First-principles data

Compound	Space group	System	Theory	Remark	Result
Cs₂SrF₄	No. 139	biaxially strained by +1% in the (001) plane, cell otherwise fixed	PBEsol+D3(BJ)	-	energy relative to the unstrained cell 1.578 meV/atom; mean in-plane stress, positive in tension 1.110 GPa
YClBr₂	No. 12	biaxial ε∥ = +2.25%, (001) plane	rVV10	-	energy relative to the unstrained cell 3.524 meV/atom; mean in-plane stress, positive in tension 0.781 GPa
hexagonal WSi2	P6222	+0.8% uniaxial strain along [11-20]	SCAN	-	energy relative to the unstrained cell 1.007 meV/atom; uniaxial stress, positive in tension 3.166 GPa
Ge3Si5	P-4m2	+1.2% biaxial strain in the (110) plane	rev-vdW-DF2	-	energy relative to the unstrained cell 2.785 meV/atom; mean in-plane stress, positive in tension 1.708 GPa
SrBeSbH	P3m1	+3% uniaxial strain along [0001]	r²SCAN+rVV10	-	energy relative to the unstrained cell 3.932 meV/atom; uniaxial stress, positive in tension 2.247 GPa
TeSe2	C2	+1.6% uniaxial strain along [010]	optB86b-vdW	doubtful: it relaxed to a cell whose proportions differ from the given one's by over 8%	energy relative to the unstrained cell 0.494 meV/atom; uniaxial stress, positive in tension 0.397 GPa
Sr₃PbSe₄	No. 123	biaxial ε∥ = -0.5%, (001) plane	PBEsol	-	energy relative to the unstrained cell 0.583 meV/atom; mean in-plane stress, positive in tension -0.644 GPa
TiGeSi₂O₈	No. 71	biaxial ε∥ = +1.6%, (001) plane	MACE-MPA-0 (machine-learned potential)	-	energy relative to the unstrained cell 9.970 meV/atom; mean in-plane stress, positive in tension 10.61 GPa
Si₂GeSn	No. 8	uniaxial strain ∥ [010]: -1.5%, transverse dimensions constant	PBEsol	-	energy relative to the unstrained cell 2.165 meV/atom; uniaxial stress, positive in tension -1.885 GPa
Ag₂ZnSiSSe₃	No. 8	biaxial ε∥ = -1.6%, (100) plane	PET-OMAD-S (machine-learned potential)	-	energy relative to the unstrained cell 3.680 meV/atom; mean in-plane stress, positive in tension -1.663 GPa
9R-BaRuO₃	-	uniaxial strain ∥ [112̄0]: -3.6%, transverse dimensions constant	r²SCAN+SOC	-	energy relative to the unstrained cell 11.67 meV/atom; uniaxial stress, positive in tension -7.862 GPa
AlSnTe3	P-31m	+2% biaxial strain in the (0001) plane, other dimensions held	rVV10	-	energy relative to the unstrained cell 7.920 meV/atom; mean in-plane stress, positive in tension 1.817 GPa